MACE-MPA-0 (machine-learned potential) run on CsRbNaYCl6 [#216], ε_biax = -1.6% in the (001) plane finished: strain energy E_s = 2.371 meV/atom, mean in-plane stress σ_∥ (positive = tensile) = -0.776 GPa
PET-OMat-S (machine-learned potential) run on NbSnSe4 (niobium tin selenide), two-dimensional crystal, +2% equibiaxial in-plane strain finished: strain energy E_s = 6.449 meV/atom, mean normal membrane stress (tension positive) = 1.182 N/m
r2SCAN+D3(BJ) run on C5H4N2O2 [#11], ε_[010] = -3%, uniaxial finished: strain energy E_s = 0.717 meV/atom, uniaxial stress (+ tensile, − compressive) = -0.846 GPa
MACE-MPA-0 (machine-learned potential) run on intermetallic Co7Ag [#187], ε_[11-20] = -1.2%, uniaxial finished: strain energy E_s = 1.141 meV/atom, uniaxial stress (+ tensile, − compressive) = -2.627 GPa